Calculated properties

Task: estimate the HSEsol result for Ca2Ga2O5 in Ima2, No. 46 (-1.2% uniaxial strain parallel to [010]).
Answer: calculated band gap 3.93 eV